{"formula": "beta-iron monoboride", "xc": "r²SCAN+DMFT at 600 K with a fixed double counting, paramagnetic, with an assumed rate for phonons", "S (DMFT, 600 K) [uV/K]": 22.9}